Simulation summary

Within r2SCAN+rVV10//rev-vdW-DF2, Al(CH3CH(CH3)O)I2 adsorbed on Al-terminated Al3Ti(110) (remark: the same calculation in rev-vdW-DF2 missed its lab check) is found to have an E_ads (negative if bound) of -3.06 eV and a ΔE_f (vs. Al(s), CH₄(g), H₂O(g), HI(g), H₂(g)) of -3.39 eV. CHCHCCHCH* dissociation into CHCHCCH* and CH* on Cu(111) was studied in RPBE//rev-vdW-DF2, where its activation energy (E_a) relative to the adsorbed reactant state equals 2.10 eV. an isolated pair of neutral Kr and Hg atoms (lowest electronic state found, relative to the separate atoms) was studied in scalar-relativistic Hartree-Fock (remark: not checked against measurements), where its interatomic potential energy U(r) at r = 0.8 Å equals 654.3 eV, its interatomic potential energy U(r) at r = 0.9 Å equals 405.3 eV, its interatomic potential energy U(r) at r = 1 Å equals 255.1 eV, its interatomic potential energy U(r) at r = 1.1 Å equals 164.4 eV, its interatomic potential energy U(r) at r = 1.2 Å equals 108.6 eV and its interatomic potential energy U(r) at r = 1.3 Å equals 73.33 eV. Within r2SCAN+SOC + Boltzmann transport with a constant mean free path, delta-Ni₃Sb (relaxed using the r2SCAN functional, a the shortest axis and b the longest) (remark: the same calculation in r2SCAN missed its lab check) is found to have an apparent Hall density at T = 295 K based on the magnitude of the average R_H of 44.2 ×10²² cm⁻³ and a μ_H/λ at 295 K (mean free path λ in nm) of 0.162 cm2/V·s. A chromium-for-beryllium substitution (Cr_{Be}) in bromellite (BeO) (q = -1, 5 unpaired spins) was studied in DFT-HSE06, where its distance between Cr and its nearest O neighbour equals 1.95 angstrom, its bond-stretching force constant k between Cr and its nearest O neighbor equals 11.9 eV/Å², its d(Cr–O) for the 2nd–4th nearest O atoms equals 1.99 angstrom and its k_stretch(Cr–O) for the 2nd–4th closest O atoms to Cr equals 10.8 eV/Å². intermetallic ZrAu₃ (space group Pmmn, orthorhombic) (axes a < c < b) was studied in r2SCAN + Boltzmann transport with electron-phonon scattering (remark: this method missed its lab check on Hall coefficients for a constant mean free path; so anisotropic that a polycrystal's value can lie far from the mean), where its 295 K ordinary Hall coeff. (low field, B along a, − for electrons, + for holes) equals -2.36 ×10⁻¹⁰ m³/C, its weak-field ordinary Hall coefficient at 295 K with the magnetic field along the b axis equals -1.15 ×10⁻¹⁰ m³/C, its normal Hall coefficient at 295 K in a weak magnetic field parallel to c (negative for n-type conduction) equals -1.42 ×10⁻¹⁰ m³/C, its direction-averaged ordinary low-field Hall coefficient R_H at 295 K (negative for electrons) equals -1.64 ×10⁻¹⁰ m³/C and its μ_Hall (295 K, e-ph scattering only, from direction-averaged quantities) equals 5.7 cm2/V·s. Within rev-vdW-DF2, In_B in free-standing monolayer h-BN (remark: the electrons may not be bound; such values missed their lab check) is found to have a charge-state transition level (−/2−) referenced to the VBM of 5.15 eV and a vacuum-referenced (-1/-2) charge transition level of -0.82 eV. One CO2 molecule in glassy Si₄O₅N₂ (most stable site in a single supercell, center 2.87 Å from the nearest unperturbed host atom, shortest guest–host distance d(C–O) = 2.86 Å, static) was studied in r2SCAN+rVV10 (remark: a learned potential made the glass; for the intact gas, which may also react with the glass), where its 7th highest harmonic vibrational wavenumber of the guest in the rigid glass equals 100 cm⁻¹, its 8th highest harmonic vibrational wavenumber of the guest in the rigid glass equals 90 cm⁻¹ and its 9th highest harmonic vibrational wavenumber of the guest in the rigid glass equals 60 cm⁻¹. the reaction Ru(CH2CHCH)* → Ru* + CH2CHCH* on Ru(0001) was studied in RPBE//rev-vdW-DF2 (remark: this method puts whole depositions too far uphill), where its ΔE_r (each adsorbed species calculated separately) equals 0.01 eV. A selenium-for-oxygen substitution (Se_{O}) in InGaZnO₄ (indium gallium zinc oxide) (space group P2/m, monoclinic) (cation-ordered structure, O site coordinated by 2 Ga + 2 Zn (mean distance 2.03 Å), total magnetic moment 0 μB for q = +2 and 1 μB for q = +1) was studied in DFT-HSE06 (remark: one charge is never the lowest (negative U); one vibration describes it poorly; from an extrapolated curve; such barriers missed their lab check, and real ones can be far lower), where its electron capture barrier E_b (classical, CCD, initial charge state q = +2) equals 0.20 eV, its electron capture barrier from Marcus theory (initial charge state +2) equals 0.03 eV and its E_b (Marcus), hole capture, q = +1 equals 0.07 eV. Within DFT-HSE06, tetragonal (P42/nmc) ZrO2 with Ce on 9.38% of the cation sites (stress-free, one quasi-random Zr29Ce3O64 cell) (remark: not checked against measurements) is found to have an average high-frequency dielectric constant ε_∞ of 4.83. Within RPBE//r2SCAN+rVV10, the reaction Ti* + 2 Al(CH3)3(g) → [2 Al in Ti's place, with 2 CH3 adsorbed]* + Ti(CH3)4(g) at a top Ti atom (originally bonded to 5 O) on adsorbate-free anatase TiO₂(101) (cell area 1.55 nm²) (remark: not checked against measurements; a state may be metastable) is found to have a ΔE of the conversion reaction of -0.02 eV.